Calculated properties

[optPBE-vdW] Sn6Ge5Si [P3m1], Al substituting for Ge (site 2 of 5), 1 in 15 (remark: doubtful: it includes the strain energy of another functional's geometry): ΔE_sub = -0.5 eV
[optPBE-vdW] YLuCu2C2 [Fmmm] (remark: doubtful: it includes the strain energy of another functional's geometry): YCuC–LuCuC mixing energy (P42/mmc endmembers as reference) = 1.966 meV/atom
[DFT-HSE06] MgPd7As2Te2 [I4/mmm], Se substituting for Te, 1 in 4: electronic DOS in a window of about ±0.4 eV centered on the Fermi energy = 0.325 states/eV per atom
[DFT-PBEsol] PtPbAsO6 [P312], neutral Cu interstitial (Cu_{i}), calculated in a cell of 27 atoms: electronic DOS in a window of about ±0.4 eV centered on the Fermi energy = 0.328 states/eV per atom, DOS spin polarization near E_F = -11.64 %, net spin magnetic moment per cell = 0.563 μ_B, maximum site-projected spin moment = 0.274 μ_B
[DFT-HSE06] Co2CuAl3 [P4/mmm], (110) surface plane, 8.0 Å thick film: electronic DOS in a window of about ±0.2 eV centered on the Fermi energy = 0.319 states/eV per atom
[DFT-r2SCAN] fluorite-type AuIn2, W substituting for Au (WAu), 1 in every 8 substituted: ΔE_sub = 3.3 eV
[DFT-r2SCAN] Ta2Ni3Zn [P63/mmc], (10-10) surface plane, 12.6 Å thick film: work function Φ = 4.4 eV
[r2SCAN+D3(BJ)] BeSe [P-3m1], As substituting for Se (AsSe), 1 in every 18 substituted (remark: doubtful: the moment doesn't fit the electron count, so bands are partly filled on this k-mesh): net spin magnetic moment per cell = 0.778 μ_B, maximum site-projected spin moment = 0.147 μ_B
[PET-OMat-S+D3(BJ) (machine-learned potential)] Hf2ZrS3Se3 [R3]: enthalpy of formation = -1.5 eV per atom
[DFT-HSE06] NbRuPt2 [P4/mmm], neutral Nb-on-Ru antisite (NbRu), 32 atoms per supercell, pure elements as reference (remark: doubtful: it includes the strain energy of another functional's geometry): formation enthalpy = -0.1 eV
[TASK] post-perovskite MgGeO3, Ta substituting for Mg (TaMg), 1 in every 6 substituted: net spin magnetic moment per cell = 1 μ_B, maximum site-projected spin moment = 0.342 μ_B
[r2SCAN+SOC] ScTiCu4Al2 [P4/mmm], Hg substituting for Al (HgAl) (14-fold site), 1 in every 8 substituted: electronic DOS in a window of about ±0.4 eV centered on the Fermi energy = 0.324 states/eV per atom
[DFT-r2SCAN] Zn2PBr [I-42d], neutral P-on-Br antisite (PBr), calculated in a cell of 32 atoms (remark: doubtful: the moment doesn't fit the electron count, so bands are partly filled on this k-mesh): net spin magnetic moment per cell = 0.667 μ_B, maximum site-projected spin moment = 0.131 μ_B
[PBEsol+DMFT] TaTiP2 [Pc]: computed band gap = 0.0 eV
[DFT-PBEsol] SrAl2H2 [P-3m1], (11-20) surface, 13.5 Å film: electronic DOS in a window of about ±0.2 eV centered on the Fermi energy = 0.291 states/eV per atom
[DFT (LDA)] AgCu2SbSe4 [I-42m], neutral Sb-on-Se antisite (SbSe), calculated in a cell of 32 atoms: electronic DOS in a window of about ±0.4 eV centered on the Fermi energy = 0.355 states/eV per atom
[OFR2] Ti3Al7 [P-1]: electronic DOS in a window of about ±0.4 eV centered on the Fermi energy = 0.461 states/eV per atom
[HSE12s] Nb4IrPd3Si4 [Pm], neutral C interstitial (C_{i}), calculated in a cell of 24 atoms: electronic DOS in a window of about ±0.4 eV centered on the Fermi energy = 0.388 states/eV per atom
[optB86b-vdW] LaIr2GeP [Cmme]: electronic DOS in a window of about ±0.4 eV centered on the Fermi energy = 0.560 states/eV per atom
[BEEF-vdW] Ni2CuAl5 [R3m], neutral Al-on-Ni antisite (AlNi) (6-fold site), 32 atoms per supercell, pure elements as reference (remark: doubtful: it includes the strain energy of another functional's geometry): formation enthalpy = 1.3 eV
[DFT-HSE06] CuCoGaO4 [Imma] (remark: not the ground state; doubtful): maximum site-projected spin moment = 2.585 μ_B
[vdW-DF3-opt1] Nb6RuAu [Pm-3], Ag substituting for Ru, 1 in 4: electronic DOS in a window of about ±0.4 eV centered on the Fermi energy = 0.954 states/eV per atom
[MACE-MPA-0 (machine-learned potential)] Mg3Pt3In2 [P63/mcm], neutral Ne interstitial (Ne_{i}), 32 atoms per supercell, pure elements as reference: formation enthalpy = 0.2 eV
[SevenNet-l3i5 (machine-learned potential)] MgNbCo2 [P4/mmm], (110) surface, 6.4 Å film: γ_surf = 1.3 J m⁻²